TaTiHf₂O₈ (space group No. 12) / r²SCAN / calculated density: 8.277 g/cm³ / average nearest-neighbour interatomic distance: 2.007 Å / cell parameter a: 9.512 Å / lattice parameter b: 6.327 Å / c: 4.759 Å / lattice parameter β (conventional cell): 90.77 deg
Cd3Hg2SSe4 (space group R3m), +2% uniaxial strain along [0001] / MS-PBEl / cell volume per atom: 29.2 Å³ per atom
Ir₂NiSi₂ (space group No. 164) / optB88-vdW / cell volume per atom: 14.0 Å³ per atom
NaAg2AlCl6 (space group R3), +2.4% biaxial strain in the (10-10) plane, other dimensions held / GGA-PBEsol / electron effective mass: 0.33 m₀
MoTiZrN₃ (space group No. 107) / MACE-MPA-0 (machine-learned potential) / modulus of rigidity (Hill average): 101.8 GPa / VRH Young's modulus: 268.9 GPa / elastic tensor component C11: 443.0 GPa / elastic tensor component C12: 253.4 GPa / elastic tensor component C13: 149.1 GPa / elastic tensor component C33: 324.8 GPa
ThCr2Si2-type Rh₂BaAs₂ / PET-MAD-S 1.6 (machine-learned potential) / cell volume per atom: 21.5 Å³ per atom
FeK₂FCl₄ (space group No. 123) / r²SCAN (remark: not the ground state) / calculated density: 2.402 g/cm³ / average nearest-neighbour interatomic distance: 2.491 Å / cell parameter a: 7.149 Å / c: 3.988 Å / ⟨dNN⟩ (Fe site, 2-fold coordination): 1.994 Å
C₂H₆N₄Se₂ (space group No. 14), at p = 3 GPa / BEEF-vdW / orientationally averaged effective hole mass (harmonic average): 1.404 m₀